First-principles data

PBEsol+SOC predicts that Zr4Ag3Pd5Sn4 in P-43m has a N(E) within ~0.4 eV of E_F of 0.359 states/eV per atom. AM05 predicts that Ba2CoAgN2 in Pmmm has a N(E) within ~0.4 eV of E_F of 0.651 states/eV per atom and a maximum local spin moment of 0.994 μ_B. vdW-DF2 gives tetragonal Pb₃Zn₃S₂Te₄ in P4mm a N(E) within ~0.4 eV of E_F of 0.339 states/eV per atom. MS-B86bl gives cubic Ta₁₁NbCr₄ in Pm3̄m (+2% uniaxial deformation along [111]) a N(E) within ~0.4 eV of E_F of 1.211 states/eV per atom. OFR2 gives rhombohedral V₂IrCo in R3̄m (remark: not the ground state; doubtful) a N(E) within ~0.4 eV of E_F of 1.488 states/eV per atom and a maximum local spin moment of 1.485 μ_B. GAM gives monoclinic Mo₄VSTe₉ in Cm a N(E) within ~0.4 eV of E_F of 0.442 states/eV per atom. HSE06 gives orthorhombic AgAuIn₄ in Amm2 a N(E) within ~0.4 eV of E_F of 0.298 states/eV per atom. BEEF-vdW predicts that trigonal Ga₃Al₃N₄P₂ in P3m1 has a N(E) within ~0.4 eV of E_F of 0.047 states/eV per atom. r2SCAN gives rhombohedral HfZr₂Co₉ in R3̄m (biaxially strained by +1% in the (0001) plane) a N(E) within ~0.4 eV of E_F of 1.425 states/eV per atom, a ΔE vs. the undeformed cell of 3.526 meV atom⁻¹ and a half-trace of the in-plane stress tensor (compression negative) of 4.172 GPa. PBEsol predicts that KHf2PbO6 in C2/c has a N(E) within ~0.4 eV of E_F of 0.213 states/eV per atom. r2SCAN predicts that orthorhombic perovskite SRO (shear strain of +1.5% between the [100] and [010] directions) has a N(E) within ~0.4 eV of E_F of 0.835 states/eV per atom, a ΔE vs. the undeformed cell of 0.548 meV atom⁻¹ and a shear stress component of 0.936 GPa. rSCAN gives Ta3NbMo2 in I4/mmm (I4/mmm order with 67% unlike pairs) a N(E) within ~0.4 eV of E_F of 0.974 states/eV per atom. rMS-RPBEl predicts that VGa2 in Fddd has a N(E) within ~0.4 eV of E_F of 0.698 states/eV per atom. AM05 predicts that trigonal CrV₂MoN₄ in P3m1 (ordered P3m1 structure with 9% unlike-atom pairs) has a N(E) within ~0.4 eV of E_F of 0.468 states/eV per atom. LDA predicts that orthorhombic Nb₃TaO₈ in Pmmm has a N(E) within ~0.4 eV of E_F of 0.452 states/eV per atom. PBEsol gives rhombohedral ZnGd₃O in R3̄m a N(E) within ~0.4 eV of E_F of 1.028 states/eV per atom, a Hill shear modulus of 47.40 GPa, a Hill Young's modulus E_H of 119.1 GPa, an elastic tensor component C11 of 141.3 GPa, an elastic tensor component C12 of 48.33 GPa and an elastic tensor component C13 of 54.86 GPa. r2SCAN+rVV10 gives monoclinic Mo₃ReSe₄Te₄ in Pm (+1% uniaxial deformation along [010]) a N(E) within ~0.4 eV of E_F of 0.293 states/eV per atom, a ΔE vs. the undeformed cell of 0.892 meV atom⁻¹ and a uniaxial stress (+ tensile, − compressive) of 1.042 GPa. BEEF-vdW gives orthorhombic Cu₂SnTe₃ in Cmc2₁ a N(E) within ~0.4 eV of E_F of 0.301 states/eV per atom. HSE06 gives AlIr2Cu21 in P2/m a N(E) within ~0.4 eV of E_F of 0.252 states/eV per atom. PBEsol gives rhombohedral cadmium germanium nitride in R3̄m a N(E) within ~0.4 eV of E_F of 0.187 states/eV per atom. r2SCAN+rVV10 gives monoclinic PtCu₆Al₇ in P2/m a N(E) within ~0.4 eV of E_F of 0.247 states/eV per atom. r2SCAN predicts that monoclinic Y₆Ag₄AlGa in C2/m (biaxially strained by +1.6% in the (010) plane) has a N(E) within ~0.4 eV of E_F of 0.734 states/eV per atom, a ΔE vs. the undeformed cell of 4.259 meV atom⁻¹ and a half-trace of the in-plane stress tensor (compression negative) of 1.686 GPa. PBEsol gives CeIr3 in R-3m (+0.8% uniaxial strain along [11-20]) a N(E) within ~0.4 eV of E_F of 1.510 states/eV per atom, a ΔE vs. the undeformed cell of 0.461 meV atom⁻¹ and a uniaxial stress (+ tensile, − compressive) of 0.722 GPa. optB88-vdW gives trigonal Nb₂SSeTe₂ in P3m1 (ordered P3m1 structure with 0% unlike-atom pairs) a N(E) within ~0.4 eV of E_F of 0.764 states/eV per atom.